DFT results

[PET-OMat-S (machine-learned potential)] Bi2Sc2La2P [I4/mmm, No. 139], arsenic-on-bismuth substitution, substitution level 1/10: substitution energy = -0.3 eV
[SevenNet-l3i5 (machine-learned potential)] NiCoCa2N2 [Pmmm, No. 47], osmium-on-cobalt substitution, substitution level 1/4: substitution energy = 0.7 eV
[GAM] BaAgBi [P63/mmc], Ca substituting for Ba, 1 in 8: substitution energy = 0.7 eV
[HSE06 hybrid DFT] Cu2GeSSe2 [Cm, No. 8], phosphorus-on-sulfur substitution, substitution level 1/6: substitution energy = 0.9 eV
[BEEF-vdW] Cu2CaSb2O4Se2 [P-1, No. 2], arsenic-on-selenium substitution, substitution level 1/8 (remark: doubtful: it includes the strain energy of another functional's geometry): substitution energy = 0.9 eV
[HSE06+D3(BJ)] MoWZr2S8 [Pmm2, No. 25], phosphorus-on-sulfur substitution (next to 2 Mo and 1 Zr), substitution level 1/16: substitution energy = 1.8 eV
[PET-MAD-S 1.6 (machine-learned potential)] HfCuSn [P31m], Li substituting for Cu, 1 in 9: substitution energy = -0.3 eV
[DFT (PBEsol)] CuMoNb2 [P4/mmm, No. 123], hafnium-on-molybdenum substitution, substitution level 1/8: substitution energy = 0.7 eV
[r2SCAN meta-GGA] FeAgRb2F6 [Fm-3m, No. 225], mercury-on-silver substitution, substitution level 1/4 (remark: not the ground state; doubtful): substitution energy = 1.0 eV
[HSE06 hybrid DFT] Mg3CdSe4 [P-43m], Sb substituting for Se, 1 in 16: substitution energy = 3.4 eV
[r2SCAN meta-GGA] FeRb3O3 [C2/m, No. 12], cobalt-on-iron substitution, substitution level 1/6: substitution energy = 1.1 eV
[DFT (PBEsol)] CuPt7 [Fm-3m, No. 225], nickel-on-platinum substitution (next to 12 Pt), substitution level 1/28: substitution energy = -0.1 eV
[SOGGA] Ga2In4Te3Se3 [P3m1, No. 156], bismuth-on-tellurium substitution (site 3 of 3), substitution level 1/9 (remark: doubtful: it includes the strain energy of another functional's geometry): substitution energy = 1.2 eV
[r2SCAN+rVV10] TiMo3Se2Te6 [P3m1], Cl substituting for Te (site 1 of 6), 1 in 18: substitution energy = 0.0 eV
[HSE06 hybrid DFT] cubic indium germanate, nickel-on-indium substitution, substitution level 1/8: substitution energy = 2.9 eV
[HSE06 hybrid DFT] 2H-silver aluminum oxide, boron-on-aluminum substitution, substitution level 1/8: substitution energy = 4.1 eV
[MACE-MPA-0 (machine-learned potential)] CuPdYLa [F-43m, No. 216], lithium-on-copper substitution, substitution level 1/8: substitution energy = 0.4 eV
[DFT (PBEsol)] Cd2Ba2As3 [C2/m, No. 12], zinc-on-cadmium substitution (site 2 of 2), substitution level 1/12: substitution energy = 0.0 eV
[HSE06 hybrid DFT] ULi2N2 [P-3m1, No. 164], carbon-on-nitrogen substitution, substitution level 1/18 (remark: doubtful: it includes the strain energy of another functional's geometry): substitution energy = 2.4 eV
[DFT (PBEsol)] SnAl4O7 [Pmn21], P substituting for O (site 4 of 4), 1 in 28: substitution energy = 7.1 eV
[N12] Rh5Sc2B2Si [P4/mbm, No. 127], carbon-on-boron substitution, substitution level 1/8 (remark: doubtful: it includes the strain energy of another functional's geometry): substitution energy = 2.3 eV
[HSE06 hybrid DFT] Nb4AsP3 [Pmm2, No. 25], molybdenum-on-niobium substitution (site 1 of 6), substitution level 1/16 (remark: doubtful: it includes the strain energy of another functional's geometry): substitution energy = 1.0 eV
[PET-OMat-S (machine-learned potential)] Al2CuHf [P4/mmm, No. 123], zirconium-on-hafnium substitution, substitution level 1/8: substitution energy = -0.3 eV
[rMS-RPBEl] CdV2Cl6 [C2/m, No. 12], niobium-on-vanadium substitution, substitution level 1/6 (remark: not the ground state; doubtful: it includes the strain energy of another functional's geometry): substitution energy = 1.7 eV